DFT results

With transition-state theory on rev-vdW-DF2 with r2SCAN+rVV10's prefactor, we obtain for a single V adatom on monolayer 1T-ZrS2 (remark: the same calculation in r2SCAN+rVV10 missed its lab check on barriers) a per-path rate constant for hopping in the lowest-barrier direction at 25 °C of 1.2e-05 s⁻¹, a per-path rate constant for hopping in the lowest-barrier direction at 100 °C of 0.041 s⁻¹, a per-path rate constant for hopping in the lowest-barrier direction at 250 °C of 470 s⁻¹ and a per-path rate constant for hopping in the lowest-barrier direction at 400 °C of 83000 s⁻¹.

With HSE06 ΔSCF on r2SCAN+rVV10 geometries, we obtain for an O atom (bonded to C) of intact adsorbed CO2 on amorphous Al2O3 with a surface fluorine density of 7.2 nm⁻² (surface concentration Γ = 0.90 nm⁻²) (remark: its lab check passed, but had no case like this; one small patch, and a learned potential made the glass; the surface is metastable, as it has a lower form; less sure, as electrons probably drifted into a level that the hole pulls down) an E_B(O 1s) (adsorbate-free surface E_vac = 0, calibrated to one experimental line) of 542.43 eV and an O 1s relative binding energy (substrate line set to zero) of 4.71 eV.

With r2SCAN+rVV10 with PBEsol's Born charges and ε∞, we obtain for Ca-alloyed RP Sr5Ti4O13 (4 Sr → Ca per 2 f.u.) (lowest-energy configuration located, stress-free, space-group symmetry C2221, ideal Ruddlesden-Popper axes with a ≤ b, clamped single domain at 0 K) (remark: this method missed its lab check; functionals disagree over twofold along one direction) a minimum eigenvalue of the total (electronic + ionic) dielectric tensor of 49.8, an intermediate principal static dielectric constant of 249 and a max. principal static k-value of 295.

Calculations on anatase TiO2 co-doped with 1 La substituting for Ti and 1 interstitial Li per 16 formula units (most stable configuration found, fully relaxed cell, P1 symmetry) with HSE06 on r2SCAN+rVV10 geometries (remark: not checked against measurements) yield a calculated E_g of 3.59 eV.

With r2SCAN+rVV10 with HSE06 band edges, we obtain for interstitial Cl in Ge4SeS3 (P-1) (an ordered alloy) (remark: a lower state may be missing; a charge may not be stable; a further charge may be stable) an upper limit of the stable charge-state range of 1 e and a lower limit of the stable charge states of -1 e.

Calculations on monoclinic HfO2, space group P21/c, doped with holmium (6.25% of cation sites) and containing 1.56% compensating oxygen vacancies (relaxed lattice parameters and positions (zero stress), one Hf30Ho2O63 SQS, no configurational averaging) with HSE06 yield a mean static dielectric constant at fixed strain of 16.8, a smallest principal value of ε_r^S (static) of 14.5, an ε_2^S (static, ε_1^S ≤ ε_2^S ≤ ε_3^S, principal values) of 17.1 and a largest principal static relative permittivity ε^S of 18.7.

With r²SCAN, we obtain for an O atom (bonded to 4 Zn; 3.88 Å from the defect) at an O vacancy holding one H (charge -1; as H on metal; the missing O was bonded to 1 Ga and 2 Zn; nearest metals Ga at 1.8 Å, Zn at 1.9 Å, Zn at 2.5 Å, Ga at 2.9 Å and Zn at 3.4 Å) in amorphous mixed oxide of indium, gallium and zinc in the atomic proportions 1:3:6 (remark: not checked against measurements; a learned potential made the glass; it may ionize in a larger cell; metals trap two of the electrons, and in HSE06 such forms are almost never as stable as charge +1; without the cell's charged background, about 0.2 eV higher per unit of positive charge; with the core hole its sign may differ) an O 1s binding energy shift without final-state effects, relative to the O average in the defect-free film of -0.43 eV and an initial-state ΔBE(O 1s) vs. the same atom without the defect of -0.13 eV.

With HSE06, we obtain for arsenic substituting for a threefold-coordinated silicon atom bonded to three nitrogen atoms close to the interface of SiO2 on Si3N4 (6.8 Å into the a-Si3N4 from interface 1) (remark: one site in one model; a metastable level; this method missed its lab check) a defect level (0/-1) above E_V of a-Si3N4 of 3.17 eV and a defect level (-1/-2) above E_V of a-Si3N4 of 3.12 eV.

With rev-vdW-DF2, we obtain for an ordered monolayer of the thiol C18H38S (R-SH → RS* + ½ H2, R = octadecyl) on clean Ta-terminated θ-TaN(0001) (grafting density 5.38 molecules/nm², 2 per simulation cell) (remark: not checked against measurements) a substrate workfunction (WF) before SAM deposition of 5.27 eV.

Calculations on the first intermediate in the aqueous cleavage of the Si-O bond of Si(C6H5)(OH)2-OSiH3 (a cluster model of a low-k film or a silane's monolayer) by HF2⁻ (3 further explicit waters, etchant at 1 mol/L, associative path; at this point: adduct) with B3LYP-D4/C-PCM yield a silicon–oxygen separation along the bond to the leaving group of 1.764 Å, a d(Si–F) of the new bond of 1.775 Å and an angle between the newly formed bond and the leaving-group bond of 175 °.

With LAK on r2SCAN geometries, we obtain for an O atom (bonded to 4 In; 2.78 Å from the defect) (the higher in coupling of 2 such) at an O vacancy (charge 0; the missing O was bonded to 4 In; nearest metals In at 1.8 Å, In at 1.9 Å, In at 1.9 Å, In at 3.6 Å and In at 3.7 Å) in amorphous mixed oxide of indium, gallium and zinc in the atomic proportions 5:1:3 (remark: such values missed their lab check; a learned potential made the glass) a ¹⁷O quadrupolar coupling constant C_Q of 2.16 MHz.

With HSE06, we obtain for a nearest-neighbor N_C–Sn_C pair in cubic diamond (C) (most stable configuration of each charge state) a min eig(P_ij), elastic dipole tensor, q = -1, E_F − E_VBM = 0 (positive for expansion) of 28.7 eV, a middle principal elastic dipole moment at charge -1, Fermi level at VBM (sign convention: positive expands the crystal) of 49.3 eV and a largest elastic dipole eigenvalue at charge -1, Fermi energy at the valence-band maximum (positive if the lattice expands) of 82.5 eV.

Calculations on a nearest-neighbor Si_Hf–v_O pair in m-HfO2 (O sublattice position coordinated by 3 Hf atoms, mean separation 2.08 Å, total spin magnetization 0 μB (charge state -2), 1 μB (charge state -3), metastable state of the -3 defect) with HSE06 + one-dimensional multiphonon theory (remark: it has rearranged away from the named sites; one charge is never the lowest (negative U); such values missed their lab check badly, and real capture can be far faster) yield a σ_n (direct multiphonon, 300 K, q = -2) of 2.9e-20 cm², a σ_n (direct multiphonon, 150 K, q = -2) of 1.3e-22 cm², a σ_n (direct multiphonon, 450 K, q = -2) of 3.2e-19 cm², an electron trapping coefficient at 300 K via direct multiphonon emission, trap charge state -2 prior to capture of 2.7e-13 cm³/s and an activation energy of the electron capture cross-section near 300 K, charge state -2 of 0.17 eV.

With r²SCAN, we obtain for an O atom (bonded to 3 In and 1 Ga; 1.85 Å from the defect) at interstitial H (charge -1; as a hydroxyl; nearest metals Ga at 2.4 Å, Ga at 2.5 Å, In at 2.6 Å, In at 2.7 Å and Zn at 3.2 Å) in amorphous mixed oxide of indium, gallium and zinc in the atomic proportions 3:1:2 (remark: not checked against measurements; a learned potential made the glass; it may ionize in a larger cell; metals trap two of the electrons, and in HSE06 such forms are almost never as stable as charge +1; without the cell's charged background, about 0.2 eV higher per unit of positive charge; with the core hole its sign may differ) an O 1s binding energy shift without final-state effects, relative to the O average in the defect-free film of 0.46 eV and an initial-state ΔBE(O 1s) vs. the same atom without the defect of -0.34 eV.

With harmonic transition-state theory on RPBE//rev-vdW-DF2, we obtain for the SiI3OC(CH3)(CHC(CH3)(O))* → acac* + SiI3* step on NiSi(010) (Ni/Si termination, axes b < a < c) (acac: acetylacetonate) (remark: a lower, chelated state may have been missed; it probably has a faster way to split; may include a sideways shift of the top layer, which this method favours; only an estimate, as no saddle converged) a decadic logarithm of the forward rate coefficient in s⁻¹ at 200 °C of 13.0, a decadic logarithm of the forward rate coefficient in s⁻¹ at 300 °C of 13.1 and a decadic logarithm of the forward rate coefficient in s⁻¹ at 400 °C of 13.1.

Calculations on *HfF4 → *HfF3 + *F on the Hf/N-terminated HfN(100) facet with rev-vdW-DF2 (remark: this method missed its lab check) yield an intrinsic activation energy of the surface step, from the adsorbed reactant of 1.23 eV and a saddle-point energy with respect to the gaseous reactant of -2.00 eV.